- Ru(0001)-p(2×2)-O (θ = 1/4, hcp sites), surface Ru atom (bonded to 9 Ru, and to N of the adsorbate; 1.1 Å below the adsorbate-free surface's top heavy atom) beside intact adsorbed NMe3, coverage 0.99 per nm²: r2SCAN+rVV10 shortest bond length Ru-Ru 2.63 Å, longest bond length Ru-Ru 2.71 Å, bond length Ru-N (to the adsorbate) 2.41 Å